Computed values

r2SCAN+rVV10 gives RuO4 adsorbed on a full inhibitor layer of 1-octanethiol (bound by OctSH → C8H17S* + ½ H2; 5.6 per nm²), less one molecule per cell, on pristine TiN(100) (1.78 nm² surface unit cell) (remark: not checked against measurements; the reference layer relaxed to a lower form) a non-dissociative adsorption energy (negative if bound) of -5.81 eV.